Simulation summary

Crystal & Case & Functional & Remark & Result \\
\hline
α-quartz SiO$_{2}$ & H interstitial, charge -1, atom: O with 2 Si at 1.58 to 1.75 Å, 3.3 Å from the defect & r2SCAN & - & ground-state Bader charge of O -1.60 e; shift in the QTAIM atomic charge of O from its value in the defect-free crystal 0.02 e \\
a-HfO$_{2}$ between two TiN(001) contacts (5.2 extra O/nm²) & O atom (bonded to 3 Hf at 1.98 to 2.31 Å; 4.9 Å from the defect's centre; 4.4 Å into the amorphous HfO2 from the electrode's outer plane) at an O vacancy (4.2 Å into the amorphous HfO2 from the electrode's outer plane) in a stack & r2SCAN & one small model of the interface; the stack has a lower, rebuilt form; includes a wider rearrangement of the stack & ground-state Bader charge of O -1.35 e; core-hole-induced increase in on-site electron occupation for bands within about 1 eV of E$_{F}$ 0.00 \\